DFT results

Q: What does r²SCAN+rVV10 give for the reaction ZrCl* + 3 F* → Zr vacancy + ZrF3Cl(g) at a top Zr atom (originally bonded to 6 F; already out on the surface, 6.4 Å from its lattice site) on fluorinated monoclinic ZrO2(-111), with 18.0 F per nm² (in a rebuilt form of the surface, 1.33 nm² cell) (remark: not checked against measurements; the surface has many rebuilt forms, and lower ones may exist; the surface is metastable, as it has a lower form)?
A: The desorption energy of the etch product is 2.50 eV.